B3LYP predicts that La7Ag8GaO16 [Cm] has a formation enthalpy of -2.28 eV atom⁻¹.

r²SCAN predicts that the (11-1) surface of HgZn31O16Se16 [C2] has a γ_surf of 0.56 J/m².

r2SCAN+U with independent particles and HSE06's gap, at 589 nm gives spinel cobalt ferrite [Fd-3m] (gap: HSE06, wavelength: 589, thickness: 500) a refractive index n at 589 nm (below the direct band gap) of 2.36 and a birefringence Δn at 589 nm for a photon energy below the direct gap of 0.000.

r²SCAN predicts that B2 Nb2 W1 [P4/mbm] has a magnetic moment of 0.00 μB/atom.

r²SCAN gives a (012)-oriented surface of In1 O2 Sc3 [Pmmn] a vacuum work function of 3.70 eV.

r²SCAN gives LaRh6Ge4 [P-6m2] a magnetic moment of 0.00 μB/atom.

r²SCAN gives a (0001)-oriented surface of Cu6 S42 Si5 Sn1 Y18 [R3] (remark: may be polar) a γ_surf of 0.81 J/m².

LDA predicts that As1 Rh2 Sn1 [P2_1/c] (compare: mixture) has a DFT-LDA atomic volume of 16.21 Å³ per atom and an energy of formation ΔEf (DFT-LDA) of -0.575 eV atom⁻¹.

r²SCAN predicts that a (110)-oriented surface of Ga2 O5 Pb1 [Cmcm] has a γ_surf of 0.86 J/m².

r²SCAN predicts that a (110)-oriented surface of Al1 Cu1 S1 Se1 [Cc] has a γ_surf of 0.53 J/m².

r²SCAN predicts that Al2 Si4 W3 [C2] has a cell volume per atom of 13.9 Å³ per atom.

HSE06 predicts that Cd1 Cu2 S3 Se1 Si1 [Cm] has a computed direct band gap of 2.13 eV.

G0W0 with spin-orbit coupling predicts that Cd4ZnS5 [R3m] has a computed Eg of 2.45 eV.

HSE06 gives Hf1 N4 Zr2 [Pnma] a computed Eg of 0.66 eV.

r2SCAN+rVV10 gives Br2 Cd1 Cl2 Tl2 [Ama2] a density ρ of 5.72 g/cm3, a decomposition energy ΔEd (compound minus competing phases) of 47 meV atom⁻¹ and a cohesive energy per atom of 2.77 eV atom⁻¹.

HSE06 without dispersion (on r2SCAN+rVV10's structures) predicts that moncheite (platinum ditelluride) (scheme: MBD-FI, parts: layers) has an exfoliation energy (HSE06, no vdW correction) of 3.0 meV/Å².

r²SCAN gives a (101)-oriented surface of C1 Ga16 Ge7 S8 [I-4] (remark: may be polar) a γ_surf of 0.78 J/m².

r²SCAN gives a (1-20)-oriented surface of bismuth tantalate (BiTaO4) [P-1] a γ_surf of 0.81 J/m².

r²SCAN predicts that As1 Mg2 N3 [Cmc2_1] has a degree of flatness of the equilibrium particle shape of 1, a weighted surface energy of the Wulff shape of 1.715 J/m² and an E_f of a 5 nm nanoparticle of -0.487 eV atom⁻¹.

r²SCAN predicts that a (111)-oriented surface of cerium tetraboride (CeB4) [P4/mbm] has a vacuum work function of 2.74 eV.

r2SCAN+rVV10 predicts that F6 Ga1 Li1 Mg1 [P4_2nm] has a modulus of elasticity in shear of 47 GPa and an elastic modulus of 121 GPa.

r²SCAN gives a neutral vacancy on the Cd sublattice in Cd2 Cu1 In1 S4 [I-42m] (Cd-rich limit) a defect formation energy of 2.51 eV.

PBEsol predicts that Ni6 Pr3 Si2 [Im-3m] has a density ρ of 7.93 g/cm3, a decomposition energy ΔEd (compound minus competing phases) of 28 meV atom⁻¹ and a DOS(EF) of 0.54 per eV per atom.

r²SCAN gives Cu8 Pd1 Sc3 [P3m1] a K0 of 128 GPa.

r²SCAN gives a neutral vacancy on the B sublattice in B4 La5 N9 [Pbcm] (B-rich limit) a defect formation energy of 5.21 eV.

r²SCAN predicts that Ag4 In8 Sr1 [I4/mmm] has a cell volume per atom of 23.0 Å³ per atom.

r²SCAN predicts that PbSi23Se48 [C2] (gap: HSE06, wavelength: 589, thickness: 500) has a computed Kane energy parameter of the lowest vertical band-to-band transition of 0.00 eV.

r2SCAN+U gives Nb1 O32 W7 Zn16 [C2] a cell volume per atom of 13.3 Å³ per atom.

r²SCAN gives a (111)-oriented surface of Pt3 Rh13 [Amm2] a DFT-r2SCAN adsorption energy of atomic hydrogen of -0.683 eV, a *CO adsorption energy ΔE from r2SCAN of -2.25 eV and a difference in adsorption energy (H minus CO) at the r2SCAN level of 1.56 eV.

HSE06 gives dicalcium manganate (Ca2MnO4) [Cmce] a computed direct band gap of 2.78 eV.

an estimate of Eu²⁺'s light (r2SCAN+U ΔSCF and a learned potential's force constants) gives calcium peroxide (CaO2) [I4/mmm] an estimated Eu²⁺ Stokes shift of 0.62 eV and an estimated spectral width of the luminescence band of divalent europium at 300 K of 372 meV.

r²SCAN gives a (11-24)-oriented surface of Al1 Sc2 [P6_3/mmc] a vacuum work function of 3.69 eV.